[r2SCAN+SOC] TiTaNb2N4 (space group P4mm): E_form = -1.31 eV/atom
[r²SCAN] In₃CoNi₂ (space group Cmmm, No. 65): electron-phonon mass enhancement parameter λ = 0.204, electronic mean free path at T = 300 K = 11.83 nm
[HSE06] Ta2NbRu2Cu (space group P4mm): volume per atom = 15.5 Å3/atom
[r²SCAN] BaZrCu (space group P4/nmm): electrical resistivity at 300 K = 113.5 μΩ·cm
[HISS] Y₃Ca (space group P4/mmm, No. 123): calculated band-gap energy = 0.00 eV
[LDA] Al2BAs3 (space group I-4m2) (remark: without LO-TO splitting): highest-frequency Γ mode without LO–TO splitting = 589 1/cm
[DD-PBE0] HgMgAg₂F₆ (space group R3, No. 146), keeping the Na₂MgHgF₆ lattice: calculated band-gap energy = 4.90 eV
[HISS] W₂TiTa (space group Fm3̄m, No. 225): calculated band-gap energy = 0.00 eV
[SG4] CdPb₃S₂Se₂ (space group R3m, No. 160), shear strain of +1.2% between the [112̄0] and [11̄00] directions: calculated Eg^dir = 0.364 eV
[r²SCAN] PbAgSb (space group F4̄3m, No. 216): VRH shear modulus G = 14.67 GPa, Young's modulus E in the Hill approximation = 40.62 GPa, C11 = 92.54 GPa, C12 = 41.87 GPa, C44 = 10.00 GPa, Poisson's ratio νH in the Hill approximation = 0.385
[PBEsol] ZnHg₂MgO₄ (space group Cm, No. 8): highest Γ-point phonon frequency of the simulation cell = 540.9 1/cm
[PBEsol] Ca2SnSeS2 (space group C2) (remark: doubtful): electron effective mass = 0.17 m_0
[HISS] FeCuSb (space group P4/nmm, No. 129): calculated band-gap energy = 0.00 eV
[AM05] GaFeMn₂ (space group P4/mmm, No. 123): volume per atom = 11.6 Å3/atom
[MACE-MPA-0 (machine-learned potential)] Sr2Ca2Ru4SiGe3 (space group I4mm), +2.4% biaxial strain in the (001) plane: volume per atom = 22.6 Å3/atom
[PBEsol] zinc-blende AlP (space group F-43m), +1% biaxial strain in the (110) plane, other dimensions held: ΔE vs. the undeformed cell = 2.588 meV per atom, mean in-plane stress (negative in compression) = 2.010 GPa